Compound & System & Method & Remark & Cluster binding energy per atom vs. separated adatoms on the surface (positive = bound) [eV] & Binding energy per atom relative to free atoms (positive = bound) [eV] & E_frag (3 + 2 atoms, fragments adsorbed) [eV] \\
\hline
In_5/β-Si3N4(10-10) with surface NH2 and NH densities of 4.5 and 4.5 nm⁻², respectively & most favorable adsorption geometry found, cluster unreacted with the surface & r2SCAN+rVV10 & this method missed its lab check & 0.89 & 1.77 & 1.61 \\